DFT results

Formula & Case & Method & Remark & Result \\
\hline
interstitial H atom in the vicinity of the a-Al₂O₃/a-SiO₂ interface & 4.9 Å deep in the amorphous Al₂O₃ measured from interface #2, number of bonds: 1 to O for charge +1 e, 2 to Al for charge -1 e & HSE & one site in one model; a metastable level; includes a wider rearrangement of the stack; the H stays a proton, with its electrons on the stack's own atoms; not converged with the cell's size; this method missed its lab check; includes rebonding & ΔQ between the relaxed geometries of charge states 0 and -1 17.2 amu^½ Å \\
reaction Ru(cymene)(chd)* → Ru(chd)* + cymene* on Ru(10-15) & chd: 1,3-cyclohexadiene, cymene: p-cymene & rev-vdW-DF2 & this method puts whole depositions too far uphill & energy change of the surface reaction, each species adsorbed on its own -0.59 eV \\
gas-phase dissociative ionization e⁻ + 4-FC6H4NH2 → C6H6N (SMILES Nc1cc[c]cc1) + F⁺ + 2 e⁻ & parent molecule: 4-fluoroaniline & PBE0-D3(BJ)//ωB97X-D3(BJ) & - & thermochemical threshold at 0 K 22.79 eV \\
wurtzite AlN alloyed with Y at 16.7% of the cation sites & (0001) thin film, in-plane biaxial strain -2%, one Al₄₀Y₈N₄₈ quasirandom supercell, homogeneous ferroelectric switching along the path through the planar h-BN-like configuration & GGA-PBEsol & - & Ps along c (ΔP/2) 130.2 μC/cm2 \\
gas-phase dissociative ionization e⁻ + W(tBu)Cl5 → W(tBu)Cl4 + Cl⁺ + 2 e⁻ & - & PBE0-D3(BJ)//ωB97X-D3(BJ) & not checked against measurements & thermochemical threshold at 0 K 14.88 eV \\
formation of SiCl(CH₃)₂(N(CH₃)₂) and Al(CH₃)Cl₂ by gas-phase ligand metathesis of Si(CH₃)₃(N(CH₃)₂) with AlCl₃ & - & transition-state theory with Eckart tunneling on PBE0-D3(BJ)//ωB97X-D3(BJ) & not checked against measurements; the pair may be trapped as a complex & base-10 logarithm of the limiting high-pressure rate constant k∞ in cm³ molecule⁻¹ s⁻¹ at 100 °C -23.7; base-10 logarithm of the limiting high-pressure rate constant k∞ in cm³ molecule⁻¹ s⁻¹ at 200 °C -21.9; base-10 logarithm of the limiting high-pressure rate constant k∞ in cm³ molecule⁻¹ s⁻¹ at 300 °C -20.8; base-10 logarithm of the limiting high-pressure rate constant k∞ in cm³ molecule⁻¹ s⁻¹ at 400 °C -20.0 \\
cubic GaAs & V_As-V_Ga, charge -1, spin 1/2, about Cs symmetry, nucleus: Ga with 3 As at 2.47 Å, with the most spin & DD-PBE0 on HSE06 geometries & this charge is never the stable one & Voronoi atomic spin population ρ 0.393 electrons \\
amorphous InGaZnO4 with 6.9 OH per nm² & surface Ga atom (bonded to 4 O, and to F of the adsorbate; 1.8 Å below the adsorbate-free surface's top heavy atom) beside reacted NF3 (split into FNO (with O from the slab, with no bond to the surface), F (on Ga and Zn) and F (on Ga)), coverage 0.86 per nm² & HSE06 ΔSCF on r2SCAN+rVV10 geometries & its lab check passed, but had no case like this; one small patch, and a learned potential made the glass; the surface is metastable, as it has a lower form; other products may be lower & Ga 2p3/2 chemical shift referenced to the substrate's own Ga 2p3/2 line 0.99 eV \\
TiH adsorbed on the N/Ti-terminated TiN(100) surface & - & rev-vdW-DF2 & - & net QTAIM charge on the adsorbate 0.20 e; work function change upon adsorption at one adsorbate per 1.07 nm² 0.00 eV; largest harmonic frequency of the adsorbed species 1256 cm-1 \\
dissociation of adsorbed SiClI₂ into SiClI* and I* on Si-terminated CoSi₂(111) & - & rev-vdW-DF2 & this method missed its lab check & energy barrier for the surface reaction from the adsorbed initial state 0.01 eV \\
a-InGaZnO (In:Ga:Zn = 1:1:2) & O atom (bonded to 1 In and 3 Zn at 1.94 to 2.22 Å), melt-quench model no. 1, without defects & r2SCAN with semicore states & such values missed their lab check; a learned potential made the glass & oxygen-17 quadrupolar coupling C_Q -1.46 MHz \\
clean Ru(0001) surface versus an a-HfO₂ surface with 6.7 OH groups per nm² & initial uptake of tetrakis(dimethylamido)hafnium after the inhibitor iodoethane (100 Pa; a full layer wherever it stays), under 10 Pa of precursor & transition-state theory on r2SCAN+rVV10 (no better than guessing on published processes) & this method missed its lab check on sticking probabilities; first steps on ideal surfaces, not a film's selectivity; one patch of a glass that a learned potential made; this approach missed its lab check on selectivity; uptake on HfO2 may be too high; uptake on Ru(0001) may be too high & log10(R_Ru(0001)/R_HfO₂) for uptake at 150 °C -6.9; log10(R_Ru(0001)/R_HfO₂) for uptake at 250 °C -7.6; log10(R_Ru(0001)/R_HfO₂) for uptake at 350 °C -8.0 \\
gas-phase dissociative electron attachment e⁻ + HfCl3(OMe) → HfCl2(OMe) + Cl⁻ & - & PBE0-D3(BJ)//ωB97X-D3(BJ) & not checked against measurements & thermochemical threshold at 0 K 1.72 eV \\
the gas-phase reaction TiCl3(OiPr) → TiCl2(OiPr) + Cl & - & a collision-limit estimate on ωB97M(2)//PBE0-D3(BJ) & not checked against measurements & log10 of the upper limit to the high-pressure-limit rate constant (s⁻¹) at 200 °C -26.0; log10 of the upper limit to the high-pressure-limit rate constant (s⁻¹) at 300 °C -18.5; log10 of the upper limit to the high-pressure-limit rate constant (s⁻¹) at 400 °C -13.1 \\
a-Si₃N₄ with 4.3 NH₂/nm² and 4.3 NH/nm² & bis(2,4-dimethylpentadienyl)ruthenium adsorbed on a full inhibitor layer of acetic acid (bound by AcOH + NH2* → C2H3O2* + NH3; 4.3 per nm²), surface cell area 1.16 nm², p = 10 Pa & transition-state theory on r2SCAN+rVV10 & not checked against measurements; one patch of a glass that a learned potential made; the slab has a lower form; with estimated vibrations & log₁₀ of the equilibrium fractional surface coverage of the undissociated molecule at 250 °C, reactions excluded -8.1 \\
loss of one H atom from adsorbed CH₃C(CH)(CH₃)NH₂ to the Ir(111) surface, leaving CH₃C(C)(CH₃)NH₂* and H* & - & r2SCAN+rVV10//rev-vdW-DF2 & the same calculation in rev-vdW-DF2 missed its lab check & energy barrier for the surface reaction from the adsorbed initial state 0.44 eV \\